Simulation summary

Formula; Space group; Method; ε1 at 633 nm; ε″(633 nm)
Al₃SrSi; I4mm, tetragonal; r2SCAN; 8.5; 25
AuRhTi; Imm2, orthorhombic; r2SCAN; 19; 24
In₃AgZr₁₂; P4/mmm, tetragonal; r2SCAN; -6.1; 19
Sn₂AlSc₂; Immm, orthorhombic; r2SCAN; 0.59; 17
Mg6Ag5Ge; P2/m; r2SCAN; -23; 22
Pd7SnSb2As2; I4/mmm; r2SCAN; -14; 24
SnAl₂MgBa; Imm2, orthorhombic; r2SCAN; 7.3; 23
ZnAu₅Cu₄; P4/mmm, tetragonal; r2SCAN; -13; 5.3
ZnPt₂MgBa; I4̄m2, tetragonal; r2SCAN; 1.1; 13
AlAgSc₂; Fm3̄m, cubic; r2SCAN; -0.12; 15
CoSc2IrO8; Cmmm; r2SCAN+U; 2.8; 9.8
Pt₅ZrSc₄; P4/mmm, tetragonal; r2SCAN; -7.3; 7.9
Pt₃Pd₂Nb; P2₁/m, monoclinic; r2SCAN; 0.42; 40
MoHfN; P4/nmm, tetragonal; r2SCAN; 3.1; 15
MnNi4Pt; Cmmm; r2SCAN; -11; 27
ZnCr₄GeC₂; P6̄m2, hexagonal; r2SCAN; -0.89; 18
Pd₇Ge; Fm3̄m, cubic; r2SCAN; -15; 25
In₂Ni₂Mg; Pmmn, orthorhombic; r2SCAN; -5.8; 8.7
MgAu2Zn2Ga2; C2/m; r2SCAN; -2.5; 24
Ga₂Ag₃Sr; C2/m, monoclinic; r2SCAN; -15; 11
BaAuSn; Imm2; r2SCAN; 8.9; 20
TiTe₂; R3̄m, rhombohedral; r2SCAN+rVV10; 6.1; 5.5
La5Zn5Ga2; C2/m; r2SCAN; -3.5; 20
Ga₃Ag₂Ca; C2/m, monoclinic; r2SCAN; -11; 21